the gas-phase reaction Ni(Me-amd)2 → Ni(Me-amd) + Me-amd (Me-amd: N,N'-dimethylacetamidinato) was studied in a collision-limit estimate on ωB97M-V//PBE0-D3(BJ) (remark: not checked against measurements; unsure, as CCSD(T) disagrees), where its log10(k∞,max/s⁻¹) at 200 °C equals -17.3, its log10(k∞,max/s⁻¹) at 300 °C equals -10.5 and its log10(k∞,max/s⁻¹) at 400 °C equals -5.8.
Within a collision-limit estimate on PBE0-D3(BJ), the gas-phase reaction [Al(vinyl)3]2 → 2 Al(vinyl)3 (remark: not checked against measurements) is found to have a log10(k∞,max/s⁻¹) at 200 °C of 6.2, a log10(k∞,max/s⁻¹) at 300 °C of 8.2 and a log10(k∞,max/s⁻¹) at 400 °C of 9.7.
the gas-phase reaction La(OMe)3 → La(OMe)2 + OMe was studied in a collision-limit estimate on ωB97M(2)//PBE0-D3(BJ) (remark: not checked against measurements), where its log10(k∞,max/s⁻¹) at 200 °C equals -30.9, its log10(k∞,max/s⁻¹) at 300 °C equals -22.4 and its log10(k∞,max/s⁻¹) at 400 °C equals -16.4.
Within a collision-limit estimate on ωB97M-V//PBE0-D3(BJ), the gas-phase reaction MoO2 → MoO + O (remark: not checked against measurements) is found to have a log10(k∞,max/s⁻¹) at 200 °C of -51.1, a log10(k∞,max/s⁻¹) at 300 °C of -39.2 and a log10(k∞,max/s⁻¹) at 400 °C of -30.9.
Within a collision-limit estimate on PBE0-D3(BJ), the gas-phase reaction MoCl2(OH)3 → MoCl2(OH)2 + OH (remark: not checked against measurements) is found to have a log10(k∞,max/s⁻¹) at 200 °C of -13.0, a log10(k∞,max/s⁻¹) at 300 °C of -7.5 and a log10(k∞,max/s⁻¹) at 400 °C of -3.7.
the gas-phase reaction GeH2F2 → GeH2F + F was studied in a collision-limit estimate on ωB97M(2)//PBE0-D3(BJ) (remark: not checked against measurements), where its log10(k∞,max/s⁻¹) at 200 °C equals -42.1, its log10(k∞,max/s⁻¹) at 300 °C equals -31.7 and its log10(k∞,max/s⁻¹) at 400 °C equals -24.4.
Within a collision-limit estimate on CCSD(T)//PBE0-D3(BJ), the gas-phase reaction HfCl4(NCMe) → HfCl4 + MeCN (NCMe: acetonitrile) (remark: not checked against measurements) is found to have a log10(k∞,max/s⁻¹) at 200 °C of 9.7, a log10(k∞,max/s⁻¹) at 300 °C of 11.0 and a log10(k∞,max/s⁻¹) at 400 °C of 11.9.
the gas-phase reaction NiCl2(tmeda) → NiCl2 + tmeda (tmeda: tetramethylethylenediamine) was studied in a collision-limit estimate on CCSD(T)//PBE0-D3(BJ) (remark: not checked against measurements; the program warned about an electronic state), where its log10(k∞,max/s⁻¹) at 200 °C equals -11.2, its log10(k∞,max/s⁻¹) at 300 °C equals -6.0 and its log10(k∞,max/s⁻¹) at 400 °C equals -2.4.
the gas-phase reaction Cr(CO)5(PF3) → Cr(CO)4(PF3) + CO was studied in a collision-limit estimate on ωB97M-V//PBE0-D3(BJ) (remark: not checked against measurements), where its log10(k∞,max/s⁻¹) at 200 °C equals -0.5, its log10(k∞,max/s⁻¹) at 300 °C equals 2.7 and its log10(k∞,max/s⁻¹) at 400 °C equals 5.0.
the gas-phase reaction ReO3Cl → ReO3 + Cl was studied in a collision-limit estimate on ωB97M(2)//PBE0-D3(BJ) (remark: not checked against measurements), where its log10(k∞,max/s⁻¹) at 200 °C equals -27.9, its log10(k∞,max/s⁻¹) at 300 °C equals -20.0 and its log10(k∞,max/s⁻¹) at 400 °C equals -14.5.
Within a collision-limit estimate on CCSD(T)//PBE0-D3(BJ), the gas-phase reaction SbMe2(NCO) → SbMe2 + NCO (remark: not checked against measurements) is found to have a log10(k∞,max/s⁻¹) at 200 °C of -19.4, a log10(k∞,max/s⁻¹) at 300 °C of -12.8 and a log10(k∞,max/s⁻¹) at 400 °C of -8.2.
Within a collision-limit estimate on PBE0-D3(BJ), the gas-phase reaction Ru(allyl)2(CO)2 → Ru(allyl)2(CO) + CO (remark: not checked against measurements) is found to have a log10(k∞,max/s⁻¹) at 200 °C of -0.2, a log10(k∞,max/s⁻¹) at 300 °C of 3.0 and a log10(k∞,max/s⁻¹) at 400 °C of 5.3.
the gas-phase reaction GaBr3(SMe2) → GaBr3 + Me2S was studied in a collision-limit estimate on ωB97M-V//PBE0-D3(BJ) (remark: not checked against measurements), where its log10(k∞,max/s⁻¹) at 200 °C equals 6.6, its log10(k∞,max/s⁻¹) at 300 °C equals 8.6 and its log10(k∞,max/s⁻¹) at 400 °C equals 10.1.
Within a collision-limit estimate on CCSD(T)//PBE0-D3(BJ), the gas-phase reaction [ZnH(vinyl)]2 → 2 ZnH(vinyl) (remark: not checked against measurements) is found to have a log10(k∞,max/s⁻¹) at 200 °C of 12.4.
the gas-phase reaction AgH → Ag + H was studied in a collision-limit estimate on ωB97M(2)//PBE0-D3(BJ) (remark: not checked against measurements), where its log10(k∞,max/s⁻¹) at 200 °C equals -9.8, its log10(k∞,max/s⁻¹) at 300 °C equals -5.4 and its log10(k∞,max/s⁻¹) at 400 °C equals -2.4.
the gas-phase reaction Ga(OiPr) → Ga + OiPr was studied in a collision-limit estimate on PBE0-D3(BJ) (remark: not checked against measurements), where its log10(k∞,max/s⁻¹) at 200 °C equals -26.5, its log10(k∞,max/s⁻¹) at 300 °C equals -19.0 and its log10(k∞,max/s⁻¹) at 400 °C equals -13.7.
the gas-phase reaction Fe(Me-amd)2 → Fe(Me-amd) + Me-amd (Me-amd: N,N'-dimethylacetamidinato) was studied in a collision-limit estimate on ωB97M(2)//PBE0-D3(BJ) (remark: not checked against measurements; a ground state's spin is unsure), where its log10(k∞,max/s⁻¹) at 200 °C equals -25.4, its log10(k∞,max/s⁻¹) at 300 °C equals -17.5 and its log10(k∞,max/s⁻¹) at 400 °C equals -12.0.
Within a collision-limit estimate on r²SCAN-D4//PBE0-D3(BJ), the gas-phase reaction P(OH)2 → P(OH) + OH (remark: not checked against measurements) is found to have a log10(k∞,max/s⁻¹) at 200 °C of -25.9, a log10(k∞,max/s⁻¹) at 300 °C of -18.5 and a log10(k∞,max/s⁻¹) at 400 °C of -13.2.
Within a collision-limit estimate on ωB97M(2)//PBE0-D3(BJ), the gas-phase reaction Ag(NEt2) → Ag + NEt2 (remark: not checked against measurements) is found to have a log10(k∞,max/s⁻¹) at 200 °C of 1.9, a log10(k∞,max/s⁻¹) at 300 °C of 4.4 and a log10(k∞,max/s⁻¹) at 400 °C of 6.1.
the gas-phase reaction SiF4(NH3) → SiF4 + NH3 was studied in a collision-limit estimate on PBE0-D3(BJ) (remark: not checked against measurements; at the collision or kT/h limit), where its log10(k∞,max/s⁻¹) at 200 °C equals 13.0.
the gas-phase reaction InMe(OMe)2 → InMe(OMe) + OMe was studied in a collision-limit estimate on ωB97M(2)//PBE0-D3(BJ) (remark: not checked against measurements), where its log10(k∞,max/s⁻¹) at 200 °C equals -15.0, its log10(k∞,max/s⁻¹) at 300 °C equals -9.1 and its log10(k∞,max/s⁻¹) at 400 °C equals -5.0.
Within a collision-limit estimate on ωB97M-V//PBE0-D3(BJ), the gas-phase reaction [Mg(OSiMe3)2]2 → 2 Mg(OSiMe3)2 (remark: not checked against measurements) is found to have a log10(k∞,max/s⁻¹) at 200 °C of -9.5, a log10(k∞,max/s⁻¹) at 300 °C of -4.2 and a log10(k∞,max/s⁻¹) at 400 °C of -0.5.
Within a collision-limit estimate on r²SCAN-D4//PBE0-D3(BJ), the gas-phase reaction SiH3(NEt2) → SiH2(NEt2) + H (remark: not checked against measurements) is found to have a log10(k∞,max/s⁻¹) at 200 °C of -21.9, a log10(k∞,max/s⁻¹) at 300 °C of -15.1 and a log10(k∞,max/s⁻¹) at 400 °C of -10.3.
the gas-phase reaction Sc(SiH3)Cl2 → ScCl2 + SiH3 was studied in a collision-limit estimate on r²SCAN-D4//PBE0-D3(BJ) (remark: not checked against measurements), where its log10(k∞,max/s⁻¹) at 200 °C equals -6.8, its log10(k∞,max/s⁻¹) at 300 °C equals -2.6 and its log10(k∞,max/s⁻¹) at 400 °C equals 0.3.
Within a collision-limit estimate on ωB97M(2)//PBE0-D3(BJ), the gas-phase reaction Ga(nPr)3 → Ga(nPr)2 + nPr (remark: not checked against measurements) is found to have a log10(k∞,max/s⁻¹) at 200 °C of -12.6, a log10(k∞,max/s⁻¹) at 300 °C of -6.7 and a log10(k∞,max/s⁻¹) at 400 °C of -2.5.
the gas-phase reaction Ca(acnac)2 → Ca(acnac) + acnac (acnac: 4-methylamino-3-penten-2-onato) was studied in a collision-limit estimate on PBE0-D3(BJ) (remark: not checked against measurements), where its log10(k∞,max/s⁻¹) at 200 °C equals -29.7, its log10(k∞,max/s⁻¹) at 300 °C equals -21.0 and its log10(k∞,max/s⁻¹) at 400 °C equals -14.8.
the gas-phase reaction ZrH2 → ZrH + H was studied in a collision-limit estimate on CCSD(T)//PBE0-D3(BJ) (remark: not checked against measurements; a ground state's spin is unsure; spin-orbit coupling is treated only roughly), where its log10(k∞,max/s⁻¹) at 200 °C equals -18.1, its log10(k∞,max/s⁻¹) at 300 °C equals -12.2 and its log10(k∞,max/s⁻¹) at 400 °C equals -8.0.
the gas-phase reaction SiBr(OMe)3 → Si(OMe)3 + Br was studied in a collision-limit estimate on ωB97M-V//PBE0-D3(BJ) (remark: not checked against measurements), where its log10(k∞,max/s⁻¹) at 200 °C equals -30.1, its log10(k∞,max/s⁻¹) at 300 °C equals -21.9 and its log10(k∞,max/s⁻¹) at 400 °C equals -16.1.
Within a collision-limit estimate on r²SCAN-D4//PBE0-D3(BJ), the gas-phase reaction Nb(nPr)F4 → NbF4 + nPr (remark: not checked against measurements) is found to have a log10(k∞,max/s⁻¹) at 200 °C of -4.0, a log10(k∞,max/s⁻¹) at 300 °C of 0.2 and a log10(k∞,max/s⁻¹) at 400 °C of 3.1.
Within a collision-limit estimate on PBE0-D3(BJ), the gas-phase reaction ZrMeCl3 → ZrMeCl2 + Cl (remark: not checked against measurements) is found to have a log10(k∞,max/s⁻¹) at 200 °C of -36.9, a log10(k∞,max/s⁻¹) at 300 °C of -27.4 and a log10(k∞,max/s⁻¹) at 400 °C of -20.8.
the gas-phase reaction TaCl4(OtBu) → TaCl3(OtBu) + Cl was studied in a collision-limit estimate on ωB97M(2)//PBE0-D3(BJ) (remark: not checked against measurements), where its log10(k∞,max/s⁻¹) at 200 °C equals -24.4, its log10(k∞,max/s⁻¹) at 300 °C equals -17.1 and its log10(k∞,max/s⁻¹) at 400 °C equals -11.9.
the gas-phase reaction SiF2 → SiF + F was studied in a collision-limit estimate on ωB97M(2)//PBE0-D3(BJ) (remark: not checked against measurements), where its log10(k∞,max/s⁻¹) at 200 °C equals -54.2, its log10(k∞,max/s⁻¹) at 300 °C equals -41.9 and its log10(k∞,max/s⁻¹) at 400 °C equals -33.2.